Simulation summary

Within HISS, an O vacancy near the interface of a SiO2 layer on the polar faces of GaN (2.5 Å inside the a-SiO2 layer, measured from interface 1 with the Ga-face (0001) of GaN) (remark: one site in one model; the defect moves or rebonds away from this site; the same calculation in HSE06 missed its lab check) is found to have a defect transition level (+2/0) above EV of GaN of 2.12 eV.

Within r2SCAN on HSE06 geometries, F on O's site next to Sr on Hf's site in HfO2 [Pca21] (charge 0, spin 1/2, on the O site with 3 Hf at a mean 2.10 Å, about C1 symmetry, nucleus: Sr with 7 O at 2.31 to 3.04 Å and 1 F at 2.44 Å, part of the defect, 2.33 Å from the atom with the most spin) (remark: this charge is never the stable one; the electron may be partly the host's own) is found to have a ⁸⁷Sr quadrupolar coupling constant CQ of -72.0 MHz and a spin-up minus spin-down electron count in the atom's Voronoi cell of 0.022 electrons.

Within collision-limit rate theory on CCSD(T)//ωB97X-D3(BJ), the vapor-phase exchange reaction of YCl3 with SiH3N(CH3)2 yielding Y(N(CH3)2)Cl2 and SiH3Cl (remark: not checked against measurements; no saddle was found, and the real rate may be far lower; the pair may be trapped as a complex) is found to have an upper limit to log₁₀ k at 100 °C (high-pressure limit, k in cm³ molecule⁻¹ s⁻¹) of -18.9, an upper limit to log₁₀ k at 200 °C (high-pressure limit, k in cm³ molecule⁻¹ s⁻¹) of -17.0, an upper limit to log₁₀ k at 300 °C (high-pressure limit, k in cm³ molecule⁻¹ s⁻¹) of -15.8 and an upper limit to log₁₀ k at 400 °C (high-pressure limit, k in cm³ molecule⁻¹ s⁻¹) of -14.9.

Within harmonic transition-state theory on optB88-vdW//rev-vdW-DF2, the ligand dissociation step Ni(cyclo[CCHCHCHCH])(ad) → cyclo[CCHCHCHCH](ad) + Ni(ad) on the Al-terminated (10-11) facet of Ni2Al3 (remark: the same calculation in rev-vdW-DF2 missed its lab check on barriers; the saddle is mainly another motion than the bond's breaking) is found to have a log10(k1/s⁻¹), forward step, T = 200 °C of -0.9, a log10(k1/s⁻¹), forward step, T = 300 °C of 1.7, a log10(k1/s⁻¹), forward step, T = 400 °C of 3.4 and a log10 of the backward rate constant in site⁻¹ s⁻¹ at 300 °C and unit coverages of 4.1.

An O atom (bonded to 3 Ga; 2.84 Å from the defect) at interstitial H (charge -1; as a hydroxyl; nearest metals Ga at 2.4 Å, Ga at 2.5 Å, Ga at 2.7 Å, Ga at 2.9 Å and Ga at 3.2 Å) in amorphous-phase Ga2O3 was studied in r²SCAN (remark: not checked against measurements; a learned potential made the glass; metals trap two of the electrons; includes a lasting rearrangement of the glass; without the cell's charged background, about 0.2 eV higher per unit of positive charge; with the core hole its sign may differ), where its initial-state chemical shift of the O 1s binding energy from its mean in the defect-free film equals 0.20 eV and its change in the atom's initial-state O 1s binding energy on introducing the defect equals 0.05 eV.

Within GGA-PBEsol, Be diffusion along the coincidence interface of Rh(111) with O-terminated α-quartz SiO2(0001) (matched at 13:4 surface cells, rotated by 13.9°, SiO2 strained by -1.5% and -1.5%) (remark: the same calculation in r2SCAN missed its lab check; an idealized interface) is found to have a Be interstitial(cy) migration barrier along [-101] of 1.39 eV and a Be interstitial(cy) migration barrier along [1-21] of 1.39 eV.

Ce-alloyed CaTiO3 perovskite with 1 Ce on the Ti sublattice per 8 formula units (zero stress, P1, pseudocubic a ≤ b ≤ c, monodomain, 0 K, clamped) was studied in GGA-PBEsol (remark: the same calculation in r2SCAN+rVV10 missed its lab check; seems to include a switch that may be irreversible; the cell is polar, so this may be a frozen ferroelectric's response; r2SCAN+rVV10 overestimates undoped CaTiO3's permittivity), where its εr along a between E = −1 and +1 MV/cm equals 120, its ΔPa at E = 1 MV/cm (stiffer polarity) equals 6.63 μC/cm2, its energy stored per unit volume at 1 MV/cm along a, in the less easily polarised sense equals 3.40 J/cm³, its induced polarization along the a axis at 1 MV/cm for the softer field polarity equals 14.40 μC/cm2 and its stored energy density ∫E dP from 0 to 1 MV/cm along a, in the softer sense equals 3.06 J/cm³.

Within LAK on r2SCAN+rVV10 geometries, 2H-MoTe2 (P63/mmc) with As on 1.56% of the Te sites (4.1×10²⁰ cm⁻³) (bulk layered crystal, periodic array of neutral dopants, at the undoped r2SCAN+rVV10 lattice, no spin-orbit coupling) (remark: the same calculation in HSE06 missed its lab check) is found to have a theoretical ΔEg on doping (host-like band edges) of -0.063 eV.